formula & case & functional & remark & site-to-site variation (1σ) in the O 1s core-level shift across 36 sites [eV] \\
\hline
low-density a-InGaZnO$_4$ (ρ = 5.24 g/cm³) & hydroxyl's O at interstitial H (charge +1) & LAK ΔSCF on r2SCAN geometries & a learned potential made the glass; some sites aren't minima in HSE06; some sites include a lasting rearrangement of the glass & 0.47 \\